Calculated properties

A Ga atom (bonded to 4 O; 3.45 Å from the defect) at an O vacancy holding two H (charge +2; as one H on metal and a hydroxyl; the missing O was bonded to 1 In, 1 Ga and 2 Zn; nearest metals Ga at 1.7 Å, Zn at 2.1 Å, Zn at 2.3 Å, In at 2.8 Å and Ga at 3.5 Å) in a-InGaZnO (In:Ga:Zn = 1:3:2) was studied in LAK on r²SCAN geometries (remark: such values missed their lab check; a learned potential made the glass), where its ⁷¹Ga QCC (C_Q) equals 18.4 MHz. A Ga atom (bonded to 4 O; to 5 O without the defect; 3.73 Å from the defect) at interstitial H (charge +1; as a hydroxyl; nearest metals Ga at 2.5 Å, In at 2.8 Å, In at 2.9 Å, In at 3.0 Å and In at 3.0 Å) in amorphous InGaZnO4 of low density (4.75 g/cm³) was studied in LAK on r²SCAN geometries (remark: such values missed their lab check; a learned potential made the glass; includes a lasting rearrangement of the glass), where its ⁷¹Ga QCC (C_Q) equals -14.2 MHz. A Ga atom (bonded to 4 O and 1 H; to 4 O without the defect; 1.93 Å from the defect) at an O vacancy holding one H (charge -1; as H on metal; the missing O was bonded to 3 Ga; nearest metals Ga at 1.3 Å, Ga at 1.8 Å, Ga at 2.5 Å, Ga at 3.0 Å and Ga at 3.1 Å) in amorphous form of Ga2O3 was studied in LAK on r²SCAN geometries (remark: such values missed their lab check; a learned potential made the glass; metals trap two of the electrons, and in HSE06 such forms are almost never as stable as charge +1), where its ⁷¹Ga QCC (C_Q) equals 18.6 MHz. Within LAK on r²SCAN geometries, a Ga atom (bonded to 4 O at 1.81 to 1.87 Å) in amorphous In-Ga-Zn oxide (In:Ga:Zn = 1:2:1) (defect-free, quenched sample 3) (remark: such values missed their lab check; a learned potential made the glass) is found to have a ⁷¹Ga QCC (C_Q) of 20.1 MHz.